First-principles data

[r2SCAN+D3(BJ)] GaAsSiTe [P3m1]: density ρ = 4.763 g/cm3, average nearest-neighbour interatomic distance = 2.448 Å, unit-cell parameter a = 3.859 Å, lattice parameter c = 8.119 Å, average Te-site bond length (3 nearest neighbors) = 2.600 Å
[GGA-PBEsol] Mn2BiS [C2/m, No. 12]: magnetic moment per atom = 1.7 Bohr magnetons per atom
[GGA-PBEsol] infinite-layer CaCuO2, +0.8% (110) biaxial strain: DOS near EF (about ±0.2 eV) = 0.176 states/eV per atom, average vF = 6.706 10⁵ m/s, direction-averaged Drude plasma frequency = 4.329 eV, ρ0λ averaged over transport directions = 18.44 10⁻¹⁶ Ω m², E_strained − E_unstrained = 1.236 meV atom⁻¹, average in-plane stress (σxx + σyy)/2 (tensile > 0) = 2.134 GPa
[r²SCAN] CsRbPb2STe2 [Cm]: me* = 0.63 mₑ
[r2SCAN+SOC] ZrAuCu4 [F-43m, No. 216], -0.8% (111) biaxial strain: DOS near EF (about ±0.2 eV) = 0.533 states/eV per atom, E_strained − E_unstrained = 1.703 meV atom⁻¹, average in-plane stress (σxx + σyy)/2 (tensile > 0) = -2.512 GPa
[r²SCAN] MgInGa4S8 [F-43m, No. 216], -3% uniaxial deformation along [111]: cell volume per atom = 20 Å³ per atom
[r²SCAN] Ba2MgS3 [P-3m1], on the lattice of Sr2MgS3 (remark: without LO-TO splitting): highest phonon wavenumber at q = 0 (without LO–TO splitting) = 332 1/cm
[HSE] BaPdZnIn [R3m] (remark: without LO-TO splitting): highest phonon wavenumber at q = 0 (without LO–TO splitting) = 171 1/cm